1. Si3C [No. 115]: DFT-PBEsol theoretical bandgap 0.00 eV
2. Al4PAs3 [No. 25]: DFT (LDA) electron band mass 0.37 mₑ
3. SrSnO3 (strontium tin oxide) [No. 148]: DFT-PBEsol E_form -2.28 eV per atom
4. intermetallic MgZrAuZn [No. 216], lattice fixed to that of MgZrAuAg: WC frequency of the lowest Γ-point optical mode (negative values denote imaginary frequencies) 100.5 1/cm
5. intermetallic Ti3Mo3IrAl [No. 146]: DFT-r2SCAN crystallographic density Dx 8.759 g/cm³, average nearest-neighbour interatomic distance 2.528 Å, lattice parameter a 7.031 Å, c-axis length 8.644 Å, Ir-site bond length averaged over the 12 nearest neighbours 2.776 Å
6. MgMn2Hg2Te5 [Imm2], on the lattice of MgCd2Hg2Te5: PBEsol+DMFT maximum PM-phase persistent d-shell moment 4.841 Bohr magnetons, maximum instantaneous local moment of a d shell 4.858 Bohr magnetons
7. intermetallic BaPtGa3 [No. 107]: r2SCAN+SOC atomic volume 21.8 Å³ per atom
8. Cs2Sn2BrCl5 [No. 8]: r2SCAN+rVV10 E_form -1.66 eV per atom
9. FeF4 [Cmmm]: DFT-HSE06 (remark: not the ground state) theoretical bandgap 2.51 eV
10. Ti3Cu4Ge2 [P-62m]: DFT-HSE06 DOS within ~0.2 eV of EF 0.348 states/eV per atom
11. Ag2ZrCl6 (silver zirconium chloride) [No. 148]: DFT-PBEsol atomic volume 24.5 Å³ per atom
12. BiSbGeO5 [No. 8], uniaxially strained by +2.4% along [001]: DFT-r2SCAN frequency of the lowest Γ-point optical mode (negative values denote imaginary frequencies) 14.77 1/cm, average high-frequency dielectric constant 4.685, mean long-wavelength refractive index 2.164
13. Mg2Zn3CdS2Se4 [P1], -4.5% biaxial strain in the (100) plane: DFT-r2SCAN strain energy 35.27 meV atom⁻¹, avg. in-plane stress (+ = tension) -5.529 GPa
14. In2GaAlP4 (indium gallium aluminum phosphide) [No. 121]: DFT-r2SCAN crystallographic density Dx 4.075 g/cm³, average nearest-neighbour interatomic distance 2.426 Å, lattice parameter a 5.669 Å, c-axis length 11.42 Å, P-site bond length averaged over the 4 nearest neighbours 2.463 Å
15. Cu2CaGeTe4 [No. 121]: DFT-HSE06 lattice parameter a 6.563 Å, c-axis length 11.38 Å, crystallographic density Dx 5.082 g/cm³, average nearest-neighbour interatomic distance 2.668 Å, minimum distance from Ge to its nearest neighbors 2.599 Å, longest Ge bond length in the first coordination shell 2.599 Å
16. Ta2WVC4 (tantalum tungsten vanadium carbide) [No. 25]: DFT-PBEsol atomic volume 10.5 Å³ per atom
17. Ba3In2O6 (barium indium oxide) [No. 139], uniaxially strained by -1% along [110]: DFT-PBEsol frequency of the lowest Γ-point optical mode (negative values denote imaginary frequencies) 54.85 1/cm, average high-frequency dielectric constant 4.757, mean long-wavelength refractive index 2.181
18. Sn2GeC9 [No. 156]: DFT-HSE06 (remark: without LO-TO splitting) ω_max(Γ) 1215 1/cm
19. YbIn2Sb2 (ytterbium indium antimonide) [No. 164], lattice fixed to that of YbCd2Sb2: MACE-MPA-0 (machine-learned potential) (remark: without LO-TO splitting) ω_max(Γ) 123 1/cm
20. BaMg2O3 (barium magnesium oxide) [No. 71], at 12 GPa: DFT-PBEsol (remark: without LO-TO splitting) ω_max(Γ) 608 1/cm
21. ScInAl2N4 (scandium indium aluminum nitride) [No. 115], under biaxial strain of +0.8% in the (001) plane: DFT-r2SCAN atomic volume 12.7 Å³ per atom
22. Sc3Si (scandium silicide) [No. 194]: DFT-PBEsol atomic volume 19.2 Å³ per atom
23. Ge2PtS2Te [No. 156]: rev-vdW-DF2 DOS within ~0.2 eV of EF 0.682 states/eV per atom
24. Hf2Sn2O (hafnium tin oxide) [No. 123]: DFT-PBEsol bulk modulus B0 114 GPa
25. intermetallic TaPd [No. 129]: DFT-PBEsol (remark: without LO-TO splitting) ω_max(Γ) 196 1/cm
26. BaLaNO [No. 160]: TM electron band mass 0.68 mₑ
27. ZnRh3 [P-6m2]: HSE03 theoretical bandgap 0.00 eV
28. intermetallic Ag2GaSn [No. 123]: DFT (LDA) frequency of the lowest Γ-point optical mode (negative values denote imaginary frequencies) 50.83 1/cm
29. Ca5VO6 [C2/m], +1% uniaxial strain along [010]: vdW-DF-C09 (remark: not the ground state) maximum local spin moment 2.514 Bohr magnetons
30. BeHg4S5 [I-4]: DFT-HSE06 crystallographic density Dx 7.022 g/cm³, average nearest-neighbour interatomic distance 2.339 Å, lattice parameter a 8.969 Å, c-axis length 5.712 Å, avg. 1NN shell distance (S site) 2.339 Å
31. TaNb2Au6Pb3 [Cmmm]: DFT-r2SCAN crystallographic density Dx 14.70 g/cm³, average nearest-neighbour interatomic distance 2.904 Å, lattice parameter a 4.338 Å, b-axis length 13.00 Å, c-axis length 8.692 Å, Pb-site bond length averaged over the 12 nearest neighbours 3.221 Å
32. BaTa2As2O11 [No. 166], under biaxial strain of +1.2% in the (11-20) plane: DFT-r2SCAN lattice parameter a 5.496 Å, c-axis length 29.30 Å, crystallographic density Dx 5.415 g/cm³, average nearest-neighbour interatomic distance 1.824 Å, longest O bond length in the first coordination shell 1.897 Å, εzz (z normal to the (11-20) plane) -0.701 %